First-principles data

Compound  Symmetry  Case  Method  Remark  Result
Ge2WO7  P21/c  -  r2SCAN+rVV10  -  volume 10.0 Å³/atom
HgAs2  P41212  (103) surface  r2SCAN  may be polar  surface energy 0.37 J/m2
MgAlGeN3  Pna21  -  r2SCAN  -  calculated band gap 3.72 eV
CsVSe2  I-42d  -  r2SCAN+rVV10  -  density 4.36 g/cm³; energy above competing phases 124 meV/atom; cohesive energy 3.89 eV/atom
NaTl3Lu2Mn2Sc2S10  P3m1  -  r2SCAN  -  calculated band gap 1.50 eV
TlGaO3  P63/mmc  -  r2SCAN  -  density 8.72 g/cm³; cohesive energy 4.09 eV/atom
CuAlSn2O6  P42/mnm  -  r2SCAN+rVV10  -  magnetic moment 0.00 μB/atom
SrBr2  P4/n  -  r2SCAN  -  bulk modulus 24 GPa